Calculated properties

| Compound | System | Functional | Remark | Result |
|---|---|---|---|---|
| decomposition of adsorbed SiH(CH₃)₃ to adsorbed SiH(CH₃)₂ and adsorbed CH₃ on Mo(110) with 10.7 preadsorbed F atoms per nm² | slab area 1.12 × 10⁻¹⁴ cm² per cell | rev-vdW-DF2 | this method missed its lab check on clean surfaces' barriers; the layer has a lower arrangement that the search missed; the layer rearranges into a higher form than its reference, and a lower one may exist; only an estimate, as no saddle converged | transition-state energy relative to the gas-phase reactant 0.32 eV |
| adsorbed CH₂CHCCH on Rh(100) | - | RPBE//rev-vdW-DF2 | the same calculation in rev-vdW-DF2 missed its lab check | E_ads (negative if bound) -2.74 eV; formation energy referenced to gas-phase CH₄ and H₂ 4.38 eV |